Simulation summary

| Crystal | Symmetry | Case | Method | Remark | Result |
|---|---|---|---|---|---|
| YTaN$_{2}$ (10$\bar{1}$0) | R$\bar{3}$m | 4.6 Å thin film | N12 | - | DOS within ~0.2 eV of E$_{F}$ 0.335 states/eV per atom |
| La$_{2}$RuFeSi$_{4}$ (010) | Amm2 | 10.5 Å thin film | DFT-PBEsol | - | net spin moment 0.06 μB per atom |
| Cd$_{4}$ZnHgS$_{4}$Se$_{2}$ | Cm | - | MACE-MPA-0 (machine-learned potential) | - | arithmetic mean of the Voigt and Reuss shear moduli 15.73 GPa; Young's modulus (Voigt–Reuss–Hill average) 42.57 GPa; maximum phonon frequency at Γ (simulation cell) 266.8 1/cm; enthalpy of mixing ΔH$_{mix}$ from the Cmc21 end members Cd$_{2}$HgS$_{2}$Se and Cd$_{2}$ZnS$_{2}$Se 3.816 meV/atom; Poisson's ratio (Hill) 0.353; polycrystalline longitudinal elastic wave velocity v$_{l}$ 3.641 km s⁻¹ |
| CsMnTe2 | P-1 | neutral Li interstitial, 32-atom cell | DFT-HSE06 | doubtful | net spin magnetisation per cell 0.000 μ_B; largest local magnetic moment (spin contribution) 4.314 μ_B |
| Na$_{2}$LiAu$_{3}$ | P6$_{3}$/mmc | K atom occupying a Na lattice site, 1/12 substitution | GAM | - | DOS within ~0.4 eV of E$_{F}$ 0.289 states/eV per atom |
| VWC$_{2}$ | Imm2 | - | r2SCAN-L | - | DOS within ~0.4 eV of E$_{F}$ 0.673 states/eV per atom |
| TiWCr2N2 | P4mm | (110) surface, 4.1 Å film | DFT-r2SCAN | - | calculated band gap E$_{g}$ 0.00 eV |
| CsCaP | P4/nmm | neutral native P interstitial, 48-atom supercell | r2SCAN+D3(BJ) | - | net spin magnetisation per cell 1 μ_B; largest local magnetic moment (spin contribution) 0.195 μ_B |
| SrMnRhGe$_{2}$ | - | (100) film, about 8 Å thick, with titanium in place of the outermost manganese | DFT-HSE06 | - | calculated band gap E$_{g}$ 0.00 eV |
| Pd$_{2}$Sn$_{3}$ | P6$_{3}$/mmc | - | DFT-PBEsol | - | average volume per atom 21.1 Å3/atom |
| In$_{3}$GaAs$_{4}$ (11$\bar{2}$0) | P3m1 | 10.5 Å thin film | DFT-PBEsol | - | E$_{surf}$ 0.46 J/m^2 |
| ScZr2Al | P4/mmm | - | DFT-HSE06 | - | ΔE$_{f}$ -0.26 eV atom⁻¹ |
| BaLaAu$_{4}$ (11$\bar{2}$0) | P6/mmm | 9.5 Å thin film | HISS | - | DOS within ~0.2 eV of E$_{F}$ 0.433 states/eV per atom |
| Mo$_{4}$AlS$_{8}$ (001) | I$\bar{4}$m2 | 9.7 Å thin film | PBEsol+DMFT | - | maximum dynamically screened moment of a d shell in the paramagnetic state 0.227 μ_B; largest instantaneous d-shell magnetic moment 1.699 μ_B; ratio of the quasiparticle effective mass to the band mass 1.232 |
| Ag$_{5}$Cu (010) | Cm | 4.2 Å thin film | DFT-HSE06 | doubtful | E$_{vac}$ − E$_{F}$ 4.26 eV |
| TaCo2Al | Fm-3m | Pd substituting for Al, 1 in 8 | r2SCAN+rVV10 | - | substitution energy E$_{sub}$ 1.99 eV |
| BaCrSeO$_{6}$ | C2 | - | TASK | - | calculated energy of the lowest unoccupied state relative to the highest occupied state 0.471 eV |
| cesium graphite | P6/mmm | - | DFT-PBEsol | - | lattice constant a 4.952 Å; mass density 3.036 g/cm^3; average distance from each atom to its closest neighbor 1.634 Å; shortest interatomic distance 1.428 Å |
| arsenic trioxide | P2$_{1}$ | sheet, 2-layer | r2SCAN+D3(BJ) | doubtful | IP 6.21 eV |
| CsAgBiCl$_{6}$ (100) | C2 | 3.6 Å thin film | DFT-r2SCAN | doubtful: the average over energy may be far from the value at the Fermi level itself, and can even change the other way | DOS within ~0.2 eV of E$_{F}$ 0.626 states/eV per atom |
| Lu4Te3S4 | C2/m | - | DFT-r2SCAN | - | optical absorption threshold at 10 per micron 1.834 eV; 589 nm reflectivity 30.10 %; 589 nm refractive index 3.340; k (589 nm) 0.526; 193 nm refractive index 1.977; k (193 nm) 1.904 |
| double perovskite Ba$_{2}$CdTeO$_{6}$ (110) | - | 8.8 Å thin film | DFT-PBEsol | - | IP 5.79 eV |
| CrSCl | Pmmn | - | DFT-HSE06 | - | calculated maximum bandgap in the neighbourhood of the Fermi energy 1.924 eV; calculated energy of the lowest unoccupied state relative to the highest occupied state 1.924 eV; largest local magnetic moment (spin contribution) 2.946 μ_B |
| pyrite-type GeN$_{2}$ (110) | - | 8.3 Å thin film | DFT (LDA) | doubtful: it includes the strain energy of another functional's geometry | E$_{surf}$ 2.77 J/m^2 |